Computed values

formula, space group, functional, ΔH_f [eV per atom]
NaYLuF7 (sodium yttrium lutetium fluoride), Amm2, PET-MAD-S 1.6+D3(BJ) (machine-learned potential), -4.09